Computed values

crystal & space group & case & theory & remark & defect formation energy [eV] \\
\hline
In5AlP4Sb2 & Pmm2 & neutral Al-on-Sb antisite, 24-atom cell, from the pure elements & SOGGA & doubtful: it includes the strain energy of another functional's geometry & 1.9 \\
MgVO$_{2}$ & C2/m, No. 12 & neutral vanadium vacancy defect (Va$_\text{V}$), 32-atom cell, from the pure elements & r2SCAN meta-GGA & - & 0.5 \\
ScGa$_{2}$AlN$_{4}$ & P$\bar{4}$m2, No. 115 & neutral Sc-on-Al antisite defect (Sc$_\text{Al}$), 32-atom cell, from the pure elements & AM05 & doubtful: it includes the strain energy of another functional's geometry & -0.2 \\
Ag$_{14}$GaSn & Amm2, No. 38 & neutral Ag vacancy defect (Vac$_\text{Ag}$) (site 4 of 7), 32-atom cell, from the pure elements & rMS-RPBEl & doubtful: it includes the strain energy of another functional's geometry & 0.8 \\